HfGe₂SiO₈ (C2) by MACE-MPA-0 (machine-learned potential) → isotropic shear modulus μ (Hill approximation) 19.68 GPa, E_VRH 43.30 GPa
MoReS2Se2 (Pm) by PBE+D3(BJ) → a-axis lattice constant 5.618 Å, b lattice parameter 3.147 Å, length of lattice vector c 12.55 Å, crystal density 7.550 g/cm^3, mean nearest-neighbour (NN) spacing 2.432 Å, conventional unit cell angle β 91.16 deg